Calculated properties

| Crystal | Space group | Case | Method | Net spin moment of the cell [μB] | Largest spin moment on one atom [μB] |
|---|---|---|---|---|---|
| GeSiO4 | P-421m | neutral Si vacancy, 24-atom cell | r2SCAN meta-GGA | 3.993 | 0.571 |